Calculated properties

With GGA-PBE, we obtain for Os₄Pt₅Pb in No. 65 a shear modulus of 74 GPa and a Young's modulus of 200 GPa.
With r²SCAN, we obtain for EuAgAs in No. 194 a shear modulus of 35 GPa and a Young's modulus of 87 GPa.
Calculations on Zr2Al3C4 in P63/mmc with GGA-PBE yield a shear modulus of 150.3 GPa and a Young's modulus of 357 GPa. When Zr2Al3C4 (P63mc) is measured, the shear modulus is 152 GPa (ceramic) and the Young's modulus is 362 GPa (ceramic).
Calculations on Re2RuB2 in P63/mmc with r²SCAN yield a shear modulus of 223 GPa and a Young's modulus of 552 GPa.
With r²SCAN, we obtain for U₂B₂C in No. 166 a shear modulus of 143 GPa and a Young's modulus of 343 GPa.
Calculations on PdGeSe in No. 29 with r²SCAN+rVV10 yield a shear modulus of 58 GPa and a Young's modulus of 148 GPa.
Calculations on Hf₃Co₄Si₄ in No. 71 with r²SCAN yield a shear modulus of 123 GPa and a Young's modulus of 304 GPa.
With GGA-PBE, we obtain for CuCr2O4 in Fd-3m a shear modulus of 47 GPa and a Young's modulus of 130 GPa.
Calculations on NaPF₆ in No. 225 with r²SCAN yield a shear modulus of 11 GPa and a Young's modulus of 29 GPa.
With GGA-PBE, we obtain for VCr₂Si₆ in No. 21 a shear modulus of 155 GPa and a Young's modulus of 366 GPa.
Calculations on RbMn3CrO8 in R-3m with r²SCAN+rVV10 yield a shear modulus of 34 GPa and a Young's modulus of 86 GPa.
With r²SCAN, we obtain for NiAs-type TiAs a shear modulus of 73 GPa and a Young's modulus of 183 GPa.